gas-phase reaction Al(CH3CH(CH2)CH3)2(N(CH3)2) → Al(CH3CH(CH2)CH2)(CH3CH(CH2)CH3) + HN(CH3)2
functional: transition-state theory on CCSD(T)//PBE0-D3(BJ) with Lindemann falloff
remark: the same calculation in ωB97M-V missed its lab check on main-group rates; the saddle lies below the separated products
log₁₀ of the unimolecular rate constant k_uni (s⁻¹) at 300 °C in 100 Pa of N2: -3.1

4H-SiC(0001) with single-bilayer steps and hydrogen passivation everywhere but the reaction site, reaction PH2* → PH* + H* (decomposition of an adsorbed fragment; the group's H moves to a surface C atom that is two bonds from its site) at two neighbouring atoms of a step's edge (C-PH2 and bare C), 2.62 nm² supercell
functional: transition-state theory on r²SCAN+rVV10
remark: this method missed its lab check on barriers
log10 of the rate constant in s⁻¹ from the start of the path at 1100 °C: 11.1
log10 of the rate constant in s⁻¹ from the start of the path at 1350 °C: 11.4
log10 of the rate constant in s⁻¹ from the start of the path at 1600 °C: 11.7

Si (silicon), substitutional gold impurity (AuSi), N_defect = 1e20 cm^-3, charge state +1, free-carrier scattering omitted
functional: r²SCAN + T-matrix and Boltzmann transport
remark: this method missed its lab check on dopants that give free carriers; rough, as its electronic state depends on the k-points; rough, as an atom is too loosely held to be harmonic; sensitive to a small gap between the defect's levels
average inverse phonon lifetime due to defects at 1 THz: 2400 ns⁻¹
average inverse phonon lifetime due to defects at 1.5 THz: 100 ns⁻¹
average inverse phonon lifetime due to defects at 2 THz: 330 ns⁻¹
average inverse phonon lifetime due to defects at 3 THz: 190 ns⁻¹
average inverse phonon lifetime due to defects at 4 THz: 140 ns⁻¹
average inverse phonon lifetime due to defects at 6 THz: 150 ns⁻¹

L12 scandium trialuminide, molybdenum substitutional on scandium (MoSc)
functional: DFT (PBEsol)
remark: not checked against measurements
triply degenerate eigenvalue of the elastic dipole tensor (> 0 for dilatation of the crystal): -5.7 eV

amorphous In-Ga-Zn oxide (In:Ga:Zn = 4:2:3), 11 non-hydroxyl O atoms (those within 4 Å of the defect) at interstitial H (charge +1; as a hydroxyl; nearest metals Zn at 2.3 Å, Zn at 2.4 Å, Zn at 2.4 Å, In at 2.5 Å and Ga at 3.0 Å)
functional: DFT (r2SCAN)
remark: not checked against measurements; a learned potential made the glass; without the cell's charged background, about 0.2 eV higher per unit of positive charge
mean initial-state ΔEB(O 1s) relative to the same atoms with no defect: 0.12 eV

the asymmetric 27.8° grain boundary (2 -8 7)/(-10 4 1) (Σ13) in bcc W
functional: DFT (r2SCAN)
remark: not checked against measurements
EGB: 2.85 J/m²

amorphous CaMgSi2O6, reaction Mg-O + H2O → Mg-OH + H-O of one molecule with one Mg-O bond, at one 2.01 Å bond picked as typical, with the attacked Mg bonded to 6 O, and the leaving O to 1 Si, 2 Mg and 1 Ca at angles of 100°, 110° and 126° to the bond
functional: transition-state theory on r²SCAN+rVV10
remark: not checked against measurements; a learned potential made the glass; other bonds change too; may be several orders of magnitude too high; the search is unsure in glasses with a metal; includes the molecule's move from another atom, where it may react more easily; the attacked bond doesn't fully break; no tunnelling or back reaction
lg k at 25 °C (rate constant k in s⁻¹, reactant molecule already beside the bond): -4.0

gaseous SiCpH2, name: (cyclopentadienyl)dihydridosilicon
functional: ωB97M-V without VV10//ωB97X-D3(BJ)
remark: not checked against measurements
α_iso (static, electronic): 13.5 Å^3

atomic O on the Rh(110) surface, 1.6 O atoms/nm², most stable site
functional: rev-vdW-DF2
remark: this method missed its lab check on pure metals
reaction energy for H2O(g) → O(ads) + H2(g) (negative if exothermic): 0.10 eV

gaseous GeH4⁺, doublet, rearranged, cation of: germane
functional: ωB97X-D3(BJ)
Hirshfeld atomic charge of Ge: 0.68 e
minimum Hirshfeld charge on a single H atom: 0.04 e
most positive Hirshfeld charge on a single H atom: 0.12 e
integrated spin density on the Ge atom (Hirshfeld partitioning): 0.78
minimum Hirshfeld spin population on any H atom: 0.02
maximum Hirshfeld spin population on a single H atom: 0.09

free-standing (001) slab of polar orthorhombic (Pca21) Hf0.5Zr0.5O2 with 8 cation layers, alternately stacked Hf and Zr planes, polar direction parallel to c, bare faces designated by the polarization of the bulk-truncated slab
functional: r²SCAN+rVV10
remark: not checked against measurements; the film left that phase as it relaxed, and what it became depends on the search; the k-mesh can miss a band edge
ionization potential (IP) on the positive-polarization side: 7.34 eV
ionization energy of the negative polar surface: 7.50 eV
electron affinity (EA) on the face with positive polarisation charge: 3.13 eV
χ (P⁻ surface): 3.29 eV
calculated band-gap energy (counting any surface states): 4.21 eV

antipolar orthorhombic (Pbca) HfO2 with Er on 6.25% of the cation sites and compensating vacancies on 1.56% of the O sites, stress-free, one quasi-random Hf30Er2O63 cell
functional: DFT (PBEsol)
remark: not checked against measurements
short lattice constant of the pseudocubic cell: 5.021 Å
intermediate pseudo-cubic cell parameter: 5.065 Å
longest pseudocubic axis: 5.231 Å